DFT results

the reaction Ru(Me-amd)2(CO)2* → Ru(Me-amd)(CO)2* + Me-amd* on Ru(0001) (Me-amd: N,N'-dimethylacetamidinate) was studied in rev-vdW-DF2 (remark: DFT didn't follow the whole path), where its Ru-N distance in the transition state (breaking bond) equals 2.13 Å, its magnitude of the transition state's imaginary frequency (rigid slab) equals 93 cm-1, its net Bader charge on the adsorbate in the transition state equals -0.95 e and its zero-point correction to the forward barrier equals -0.05 eV.